Calculated properties

CsCo2S2 in I4/mmm was studied in HSE12s, where its calculated band gap equals 0.00 eV.
Within sX-LDA, the (010) surface of SnO in P212121 (13.6 Å film) is found to have a calculated band gap of 1.50 eV. Experiment gives bulk SnO (P4/nmm) a band gap of 0.7 eV.